{"compound": "LiOH·H2O", "space_group": "C2/m", "system": "electrons", "method": "r²SCAN with spin–orbit coupling", "Seebeck coefficient (1e+18 cm⁻³ doping, 300 K) [μV/K]": -418, "Seebeck coefficient (1e+19 cm⁻³ doping, 300 K) [μV/K]": -226, "Seebeck coefficient (1e+20 cm⁻³ doping, 300 K) [μV/K]": -76}
{"compound": "triclinic CrAlGd3S7", "space_group": "P1, triclinic", "system": "absolute temperature 600 K", "method": "r²SCAN", "phononic part of the thermal conductivity [W/mK]": 0.75, "k_L (no isotope scattering) [W/mK]": 0.75, "lattice thermal conductivity κ_L for 100 nm grains [W/mK]": 0.67, "lattice contribution to the thermal diffusivity [mm²/s]": 0.39, "C_V [MJ/(m³ K)]": 1.92, "anharmonic phonon linewidth as a percentage of phonon frequency (weighted by heat capacity)": 6.7}
{"compound": "La6Sb4O12Te3", "space_group": "Fd-3m", "method": "r²SCAN", "mean phonon frequency ⟨ω⟩ for La atoms [cm⁻¹]": 125, "mean phonon frequency ⟨ω⟩ for Sb atoms [cm⁻¹]": 158, "mean phonon frequency ⟨ω⟩ for O atoms [cm⁻¹]": 375, "mean phonon frequency ⟨ω⟩ for Te atoms [cm⁻¹]": 89}
{"compound": "hexagonal PbAgSm", "space_group": "P63mc, hexagonal", "method": "HSE06", "intrinsic electrical conductivity in the a direction divided by the relaxation time at 300 K [×10¹⁸ per Ω m s]": 83, "intrinsic electrical conductivity in the a direction divided by the relaxation time at 600 K [×10¹⁸ per Ω m s]": 83, "intrinsic electrical conductivity in the a direction divided by the relaxation time at 900 K [×10¹⁸ per Ω m s]": 83, "undoped electrical conductivity over relaxation time along the c axis at 300 K [×10¹⁸ per Ω m s]": 32, "undoped electrical conductivity over relaxation time along the c axis at 600 K [×10¹⁸ per Ω m s]": 34, "undoped electrical conductivity over relaxation time along the c axis at 900 K [×10¹⁸ per Ω m s]": 36}
{"compound": "tetragonal C2H12N6O8S2Zn", "space_group": "I-42d, tetragonal", "method": "r²SCAN and r²SCAN+rVV10", "max. electronic part of the linear EO coefficient r [pm/V]": 0.66}
{"compound": "hexagonal SnCuGd3S7", "space_group": "P63, hexagonal", "system": "absolute temperature 600 K", "method": "r²SCAN", "median mean free path of heat-carrying phonons [nm]": 11, "median velocity of the phonons responsible for heat conduction [km/s]": 1.9, "thermal-conductivity-weighted median phonon lifetime [ps]": 5.6}
{"compound": "Mg2NF", "space_group": "I41/amd", "system": "at 600 K", "method": "r²SCAN", "cubic anharmonic force as a percentage of the harmonic force at classical thermal displacements": 20, "percentage contribution of four-phonon processes to the scattering of heat-carrying phonons": 24, "percentage of lattice thermal conductivity from wave-like tunnelling": 11}
{"compound": "hexagonal MoBr3 (molybdenum tribromide)", "space_group": "P63/mcm, hexagonal", "system": "absolute temperature 300 K", "method": "r²SCAN+U+rVV10", "frequency below which phonons contribute 50% of κ_L in 100 nm grains [cm⁻¹]": 49, "frequency below which phonons contribute 90% of κ_L in 100 nm grains [cm⁻¹]": 218}